Ca2NbN3 (C2/c, #15), (001) surface, 7.9 Å film | r²SCAN | CBM depth below vacuum: 1.58 eV
Pd6Cu2Ge (P-62m), (10-10) surface, 6.3 Å film | WC | density of states within about 0.2 eV of the Fermi energy: 0.532 states/eV per atom
Ti2InAl (P4/mmm, #123) | MACE-MPA-0 (machine-learned potential) | formation energy from the elements: -0.29 eV per atom
Rh3Al2Pt22 (P1, #1), close pair | MACE-MPA-0 (machine-learned potential) | energy change ΔE on forming the pair from isolated defects: 0.128 eV
Ba4SbTe2Cl (I4/mmm, #139) | GGA-PBEsol | elastic stiffness coefficient c13: 8.15 GPa | elastic stiffness coefficient c33: 60.63 GPa | elastic stiffness coefficient c44: 10.32 GPa | Voigt-Reuss-Hill Poisson ratio ν_VRH: 0.259 | speed of sound (longitudinal, polycrystalline): 3.212 km/s | v_t (polycrystal): 1.832 km/s
Ca2BiSb (R3m, #160) | LDA | calculated E_g: 0.00 eV
Ga4AlPSb4 (R3m, #160), (11-20) surface, 4.2 Å film | HSE | calculated minimum direct energy gap: 2.068 eV
Co4Ni3 (Immm, #71), (100) surface, 3.6 Å film | vdW-DF2 | total magnetic moment per atom: 1.32 Bohr magnetons per atom
BaPb2Br3I3 (P-6) | r²SCAN | volume per atom: 34.3 A^3/atom
Rh2ZnPdBi8 (I4/mmm, #139) | GGA-PBEsol | G_H: 25.33 GPa | Hill Young's modulus E_H: 68.92 GPa | maximum zone-centre vibrational frequency of the computational cell: 131.7 1/cm | Voigt-Reuss-Hill Poisson ratio ν_VRH: 0.360 | speed of sound (longitudinal, polycrystalline): 3.225 km/s | v_t (polycrystal): 1.507 km/s
Y3Zn2Al3 (Cmcm, #63), neutral yttrium interstitial (Y_i), 48-atom cell | GGA-PBEsol | density of states within about 0.4 eV of the Fermi energy: 0.658 states/eV per atom
HfNAt, oxygen on the nitrogen site (ON) in a sheet, 1 in 8 | r²SCAN+D3(BJ) (remark: doubtful) | total spin magnetic moment of the cell: 0.333 Bohr magnetons | maximum atom-resolved spin moment: 0.022 Bohr magnetons
TiNbSb (P4/nmm, #129) | PET-OMat-S (machine-learned potential) | G_H: 68.54 GPa | Hill Young's modulus E_H: 175.2 GPa | elastic stiffness coefficient c11: 195.7 GPa | elastic stiffness coefficient c12: 106.9 GPa | elastic stiffness coefficient c13: 77.04 GPa | elastic stiffness coefficient c33: 275.5 GPa
Sr4Mg3 (P6/mmm, #191) | HSEsol | density of states within about 0.4 eV of the Fermi energy: 0.897 states/eV per atom
Fe2Al, (0001) thin film, about 10 Å thick ({111} on the underlying cubic axes), with Mn for the outermost Fe | PBEsol+DMFT | largest long-lived d-shell local moment in the paramagnetic state: 3.617 Bohr magnetons | largest instantaneous d-electron local moment: 3.726 Bohr magnetons
TiIr2Co3Al2 (P-4m2, #115) | PBEsol+DMFT | largest long-lived d-shell local moment in the paramagnetic state: 1.776 Bohr magnetons | largest instantaneous d-electron local moment: 1.957 Bohr magnetons
delafossite YCuO2 (R-3m), H substituting for O, 1 in 14 | r²SCAN | a-axis length: 3.570 Å | length of lattice vector c: 16.62 Å | average distance from the impurity site to its closest neighbour: 1.503 Å | ΔV_atom/V_atom: -0.165 %
MnTa2S4Se2 (P3m1, #156), vanadium on the tantalum site (site 1 of 2), 1 in 8 | r²SCAN+rVV10 (remark: not the ground state; doubtful: the cells may differ in a second way, such as a distortion that only some of them made, so their differences needn't come from the stated change) | density of states within about 0.4 eV of the Fermi energy: 0.380 states/eV per atom | degree of spin polarisation around E_F: 17.24 % | total spin magnetic moment of the cell: 15.16 Bohr magnetons
NaSrCuF6 (P312, #149), neutral argon at an interstitial site (Ar_i), 27-atom cell, from the pure elements | r²SCAN | E_form: 1.18 eV
Y3Pd2Al (P4/mmm, #123) | SevenNet-l3i5 (machine-learned potential) | minimum optical phonon frequency ω_min at the Γ point (imaginary modes negative): 41.35 1/cm
Sr2CoCuP2 (P-6m2), neutral Sr vacancy, 24-atom cell | PBEsol+DMFT | largest long-lived d-shell local moment in the paramagnetic state: 1.303 Bohr magnetons | largest instantaneous d-electron local moment: 1.660 Bohr magnetons
La6Pd9Au3Si2Sb10 (P1, #1), middle pair | PET-OMAD-S (machine-learned potential) | energy change ΔE on forming the pair from isolated defects: -0.281 eV
NaTi5Se8 (C2/m, #12), neutral titanium monovacancy (VTi) (site 3 of 3), 28-atom cell, from the pure elements | LDA (remark: doubtful: it includes the strain energy of another functional's geometry) | E_form: 2.64 eV
CsPbI3 (Cmcm, #63), (100) surface, 9.4 Å film | HSE | CBM depth below vacuum: 2.98 eV
Pt4Cu3Al3 (P3m1, #156), (11-20) surface, 6.2 Å film | HSE (remark: doubtful) | density of states within about 0.2 eV of the Fermi energy: 0.298 states/eV per atom
Gd2CoAl4Ge2 (I4/mmm), (101) surface, 8.0 Å film | GGA-PBEsol | electron work function: 3.87 eV
Sn2SiGe2 (C2/m, #12) | r²SCAN+rVV10 | density of states within about 0.2 eV of the Fermi energy: 0.474 states/eV per atom
HfTiSe4 (Pc, #7) | sX-LDA (remark: doubtful: it includes the strain energy of another functional's geometry) | energy relative to the composition-weighted average of HfSe2 and TiSe2 in their Pca21 forms: 11.38 meV per atom
CaMg2Zn9 (C2/m) | LDA | density of states within about 0.4 eV of the Fermi energy: 0.278 states/eV per atom
SrPbZn2O2S2 (P3m1, #156), free-standing 2D crystal, 1 layer | r²SCAN+rVV10 | cleavage energy E_cl: 2.02 J/m^2
GaBiTe2 (R-3m, #166) | TASK | calculated E_g: 0.40 eV
NiSi (Pmmn, #59), (010) surface, 9.8 Å film | r²SCAN+rVV10 | electron work function: 5.05 eV [measured: NiSi (Pnma): work function = 4.84 eV]